First-principles data

Sr2Mg2PdPtSi4 in C222, no. 21, under biaxial strain of +0.75% in the (100) plane by DFT (r2SCAN) => volume 19.8 Å³ per atom